Si3GeSn2 in Cm, (010) surface, 4.1 Å film, hydrogen-capped by DFT-PBE -> electron affinity χ 3.17 eV
Cu2AlGaS4 in I-4 by DFT-PBE (remark: doubtful) -> static relative permittivity 9.9
tetragonal yttrium dicarbide, neutral vacancy on the yttrium sublattice, 24-atom cell by DFT (LDA) -> DOS near EF (about ±0.4 eV) 0.215 states/eV per atom
trigonal CaGaGeH(11-20) surface in No. 156, 10.4 Å film by DFT-PBE -> specific surface energy 0.72 J m⁻²
trigonal Ge7Si5 in No. 156 by GFN1-xTB (tight binding) -> bulk elastic modulus 75 GPa
rhombohedral C2HfSi in No. 160, neutral antisite hafnium on the silicon sublattice, under +2.25% of biaxial strain in the (0001) plane (on the ordered crystal's own axes), 28-atom cell by HSE06@PBE -> calculated largest gap near EF 1.757 eV, calculated ε(lowest unoccupied) − ε(highest occupied) 1.757 eV
TaTiSi2 in Cmmm, (100) surface, 7.1 Å film by DFT-PBE -> calculated band gap 0.00 eV
MoS2 (molybdenum(IV) sulfide), 2D sheet by DFT-HSE06 -> calculated largest gap near EF 2.314 eV, calculated ε(lowest unoccupied) − ε(highest occupied) 2.314 eV